Calculated properties

When Na2HgGeS4 (#82) is calculated with r²SCAN, the density is 3.70 g/cm³, the energy above competing phases is 22 meV/atom and the cohesive energy is 3.08 eV/atom.
When PtIn (10-10) (#194) (slab: large) is calculated with RPBE, the adsorption energy of H by RPBE is -0.24 eV, the adsorption energy of S by RPBE is 0.13 eV and the adsorption energy of H less that of S by RPBE is -0.37 eV.
We ran HSE06 on Li3V(SO4)3 (#2) and found that its theoretical band gap is 3.19 eV.
When Na5InO4 (#59) is calculated with r²SCAN, the theoretical band gap is 2.37 eV.
We ran r²SCAN on CsHf2N3 (#160) and found that its volume is 15.4 Å³/atom.
We ran r²SCAN on BaLa3SbTe3 (P4/mmm) and found that its surface energy of the lowest termination of the easiest face is 0.32 J/m² and its work function of the lowest termination of the easiest face is 1.95 eV.
When NiPdGe (11-24) (#194) (no spin) is calculated with PBEsol (remark: perhaps lowered by a distortion), the surface energy is 1.43 J/m2.
We ran r²SCAN on ScHfTiC2 (#164) and found that its density is 6.83 g/cm³, its energy above competing phases is 81 meV/atom, its cohesive energy is 6.84 eV/atom and its states at Fermi level is 0.33 per eV per atom.